{"compound": "Zr2TiZn intermetallic", "space_group": "P4/mmm", "system": "NSP calculation", "method": "DFT (r2SCAN)", "E_form [eV per atom]": -0.1}
{"compound": "KC2N3 (potassium dicyanamide)", "space_group": "P2/c", "method": "HSE06+D3", "E_form [eV per atom]": -0.3}
{"compound": "Sr2GaSiC6", "space_group": "P-6m2", "method": "DFT (r2SCAN)", "E_form [eV per atom]": -0.2}
{"compound": "rhombohedral PrOF", "method": "r²SCAN+rVV10", "E_form [eV per atom]": -4.1}
{"compound": "HgHSO4", "space_group": "P21/c", "method": "HSE06+D3", "E_form [eV per atom]": -1.1}
{"compound": "yttrium nickel ruthenium iodide Y4Ni2RuI2", "space_group": "P-3m1", "method": "r²SCAN+rVV10", "E_form [eV per atom]": -0.7}
{"compound": "La2O2Te (lanthanum oxytelluride)", "space_group": "P-3m1", "method": "r²SCAN+rVV10", "E_form [eV per atom]": -3.2}
{"compound": "strontium lanthanum telluride SrLaTe2", "space_group": "P4/nmm", "method": "DFT (PBE)", "E_form [eV per atom]": -1.6}
{"compound": "Pb3(CN2)S2", "space_group": "Cmc21", "method": "r²SCAN+rVV10", "E_form [eV per atom]": -0.3}
{"compound": "thorium copper silicide ThCuSi", "space_group": "P63/mmc", "method": "r²SCAN+rVV10", "E_form [eV per atom]": -0.7}
{"compound": "NiTe2 (nickel ditelluride)", "space_group": "C2/c", "method": "r²SCAN+rVV10", "E_form [eV per atom]": 0.0, "measured": "NiTe2 (P-3m1): formation enthalpy -21 kcal/mol (298 K)"}
{"compound": "Hg2AlPSe2", "space_group": "Imm2", "method": "hybrid DFT (HSE06)", "E_form [eV per atom]": -0.5}
{"compound": "CuInTe2", "space_group": "I-42d", "method": "DFT (r2SCAN)", "E_form [eV per atom]": -0.4, "measured": "formation enthalpy -107.1 kJ/mol"}
{"compound": "Nb2CCl2", "space_group": "P-3m1", "method": "r²SCAN+rVV10", "E_form [eV per atom]": -1.3}
{"compound": "Sr2Pd3Ag intermetallic", "space_group": "P63/mmc", "method": "DFT (r2SCAN)", "E_form [eV per atom]": -0.5}
{"compound": "SCl", "space_group": "Aea2", "method": "r²SCAN+rVV10", "E_form [eV per atom]": -0.3}